Compound  Space group  Case  Functional  Remark  Result
zinc-blende GaAs  F-43m  hole transport  PBEsol on HSE06 bands + SOC  -  density of states mass of all valleys at 300 K 0.61 m_e; effective density of states at 300 K 1.2 ×10¹⁹ per cm³; modelled Seebeck coefficient at 1e18 per cm3 at 300 K 380 μV/K; modelled highest power factor at 300 K 25 μW/(cm K²); electronic permittivity 11.3; static permittivity 13.3
2H-WS2  P63/mmc  electrons  PBEsol on HSE06 bands + SOC  -  density of states mass of all valleys at 300 K 1.8 m_e; effective density of states at 300 K 6.1 ×10¹⁹ per cm³; modelled Seebeck coefficient at 1e18 per cm3 at 300 K -500 μV/K; modelled highest power factor at 300 K 39 μW/(cm K²); electronic permittivity 10.1; static permittivity 10.1
LiNbO2  P63/mmc  holes  PBEsol on HSE06 bands  -  density of states mass of all valleys at 300 K 0.76 m_e; effective density of states at 300 K 1.7 ×10¹⁹ per cm³; modelled Seebeck coefficient at 1e18 per cm3 at 300 K 400 μV/K; modelled highest power factor at 300 K 7.5 μW/(cm K²); electronic permittivity 7.50; static permittivity 14.0
rock-salt YN  Fm-3m  electrons  PBEsol on HSE06 bands  The power factor isn't converged with the carriers' mesh of wavevectors  density of states mass of all valleys at 300 K 0.67 m_e; effective density of states at 300 K 1.4 ×10¹⁹ per cm³; modelled Seebeck coefficient at 1e18 per cm3 at 300 K -390 μV/K; modelled highest power factor at 300 K 35 μW/(cm K²); electronic permittivity 9.50; static permittivity 85.8
monoclinic ordered In<sub>0.25</sub>Al<sub>0.75</sub>N  Cm  electron carriers  PBEsol on HSE06 bands  -  density of states mass of all valleys at 300 K 0.26 m_e; effective density of states at 300 K 0.34 ×10¹⁹ per cm³; modelled Seebeck coefficient at 1e18 per cm3 at 300 K -290 μV/K; modelled highest power factor at 300 K 14 μW/(cm K²); electronic permittivity 4.60; static permittivity 8.9
B1 MgS  -  electron carriers  PBEsol on HSE06 bands  -  density of states mass of all valleys at 300 K 0.73 m_e; effective density of states at 300 K 1.6 ×10¹⁹ per cm³; modelled Seebeck coefficient at 1e18 per cm3 at 300 K -400 μV/K; modelled highest power factor at 300 K 11 μW/(cm K²); electronic permittivity 4.90; static permittivity 15.0
trigonal InSiTe<sub>3</sub>  P-31m  hole transport  PBEsol on HSE06 bands + SOC  -  density of states mass of all valleys at 300 K 0.36 m_e; effective density of states at 300 K 0.55 ×10¹⁹ per cm³; modelled Seebeck coefficient at 1e18 per cm3 at 300 K 350 μV/K; modelled highest power factor at 300 K 9.5 μW/(cm K²); electronic permittivity 11.8; static permittivity 19.0
chalcopyrite MgGeP<sub>2</sub>  -  electron carriers  PBEsol on HSE06 bands + SOC  -  density of states mass of all valleys at 300 K 0.38 m_e; effective density of states at 300 K 0.60 ×10¹⁹ per cm³; modelled Seebeck coefficient at 1e18 per cm3 at 300 K -330 μV/K; modelled highest power factor at 300 K 13 μW/(cm K²); electronic permittivity 8.40; static permittivity 10.8
2H-MoS2  P63/mmc  holes  PBEsol on HSE06 bands  -  density of states mass of all valleys at 300 K 0.71 m_e; effective density of states at 300 K 1.5 ×10¹⁹ per cm³; modelled Seebeck coefficient at 1e18 per cm3 at 300 K 400 μV/K; modelled highest power factor at 300 K 28 μW/(cm K²); electronic permittivity 10.7; static permittivity 10.8
tetragonal ordered AlSb<sub>0.5</sub>As<sub>0.5</sub>  P-4m2  electron carriers  PBEsol on HSE06 bands  -  density of states mass of all valleys at 300 K 0.20 m_e; effective density of states at 300 K 0.23 ×10¹⁹ per cm³; modelled Seebeck coefficient at 1e18 per cm3 at 300 K -240 μV/K; modelled highest power factor at 300 K 16 μW/(cm K²); electronic permittivity 9.40; static permittivity 11.1
CdSiP<sub>2</sub> chalcopyrite  -  electron carriers  PBEsol on HSE06 bands + SOC  -  density of states mass of all valleys at 300 K 0.36 m_e; effective density of states at 300 K 0.54 ×10¹⁹ per cm³; modelled Seebeck coefficient at 1e18 per cm3 at 300 K -320 μV/K; modelled highest power factor at 300 K 14 μW/(cm K²); electronic permittivity 9.50; static permittivity 12.0
zinc-blende ZnS  F-43m  electrons  PBEsol on HSE06 bands  -  density of states mass of all valleys at 300 K 0.20 m_e; effective density of states at 300 K 0.23 ×10¹⁹ per cm³; modelled Seebeck coefficient at 1e18 per cm3 at 300 K -240 μV/K; modelled highest power factor at 300 K 4.4 μW/(cm K²); electronic permittivity 5.20; static permittivity 8.4
rock-salt BaO  Fm-3m  holes  PBEsol on HSE06 bands + SOC  The power factor isn't converged with the carriers' mesh of wavevectors  density of states mass of all valleys at 300 K 3.1 m_e; effective density of states at 300 K 14 ×10¹⁹ per cm³; modelled Seebeck coefficient at 1e18 per cm3 at 300 K 590 μV/K; modelled highest power factor at 300 K 6.8 μW/(cm K²); electronic permittivity 3.70; highest phonon energy 50 meV
Al8SbAs7  F-43m  holes  PBEsol on HSE06 bands + SOC  -  density of states mass of all valleys at 300 K 0.78 m_e; effective density of states at 300 K 1.7 ×10¹⁹ per cm³; modelled Seebeck coefficient at 1e18 per cm3 at 300 K 400 μV/K; modelled highest power factor at 300 K 15 μW/(cm K²); electronic permittivity 8.70; static permittivity 10.6
zinc-blende GaN  F-43m  electron carriers  PBEsol on HSE06 bands  -  density of states mass of all valleys at 300 K 0.20 m_e; effective density of states at 300 K 0.22 ×10¹⁹ per cm³; modelled Seebeck coefficient at 1e18 per cm3 at 300 K -250 μV/K; modelled highest power factor at 300 K 25 μW/(cm K²); electronic permittivity 5.20; static permittivity 9.8
beta-BeO  -  hole transport  PBEsol on HSE06 bands + SOC  The power factor isn't converged with the carriers' mesh of wavevectors  density of states mass of all valleys at 300 K 3.6 m_e; effective density of states at 300 K 17 ×10¹⁹ per cm³; modelled Seebeck coefficient at 1e18 per cm3 at 300 K 580 μV/K; modelled highest power factor at 300 K 45 μW/(cm K²); electronic permittivity 2.80; static permittivity 6.8
A-type Y<sub>2</sub>O<sub>3</sub>  -  electron carriers  PBEsol on HSE06 bands  -  density of states mass of all valleys at 300 K 1.3 m_e; effective density of states at 300 K 3.6 ×10¹⁹ per cm³; modelled Seebeck coefficient at 1e18 per cm3 at 300 K -470 μV/K; modelled highest power factor at 300 K 4.8 μW/(cm K²); electronic permittivity 3.90; static permittivity 20.7